Calculated properties

Task: estimate the r2SCAN+rVV10 result for a two-dimensional (2D) nanosheet of triclinic C3NH5Br (P-1) (1 layer) (remark: doubtful).
Answer: hole mass (harmonic mean over directions) 3.727 m_e

Q: What does DFT-LDA give for monoclinic Bi6S5SeTe3 (Cm)?
A: The hole mass (harmonic mean over directions) is 1.272 m_e.

Task: estimate the rev-vdW-DF2 result for Sn5Ge3O8 (Pmm2).
Answer: hole mass (harmonic mean over directions) 1.299 m_e

Task: estimate the DFT (PBEsol) result for monoclinic AsCa3P2S3Y3 (Cm) (remark: doubtful: the gap is so narrow that the bands may be inverted).
Answer: hole mass (harmonic mean over directions) 0.387 m_e